DFT results

With r2SCAN+SOC, we obtain for the (110) surface of half-Heusler MgPdSb in F-43m (6.6 Å film) an E$_{vac}$ − E$_{F}$ of 4.36 eV.
With HISS, we obtain for a two-dimensional structure of Se$_{2}$Te$_{2}$TiZr an E$_{vac}$ − E$_{F}$ of 5.04 eV.
With PBEsol+SOC, we obtain for a (001)-oriented film of AlGaSc (about 8 Å thick (on the ordered crystal's own axes), with Cd for the outermost Ga) an E$_{vac}$ − E$_{F}$ of 3.69 eV.
Calculations on La$_{2}$MgO$_{6}$V (11-20) in R-3, no. 148 (11.1 Å film) with DFT (PBEsol) yield an E$_{vac}$ − E$_{F}$ of 3.55 eV.
With HSE06 hybrid DFT, we obtain for NbTi$_{2}$ (001) in I4/mmm, no. 139 (13.1 Å film) an E$_{vac}$ − E$_{F}$ of 3.33 eV.
Calculations on Bi$_{2}$Ni (110) in Pa-3, no. 205 (9.2 Å film) with r2SCAN meta-GGA yield an E$_{vac}$ − E$_{F}$ of 4.08 eV.
Calculations on La$_{5}$Mg$_{6}$Sr (100) in Immm, no. 71 (8.3 Å film) with HSE06 hybrid DFT yield an E$_{vac}$ − E$_{F}$ of 3.10 eV.
Calculations on the (110) surface of TaSi2C3 in Cmc21 (4.9 Å film) with r2SCAN+SOC yield an E$_{vac}$ − E$_{F}$ of 3.43 eV.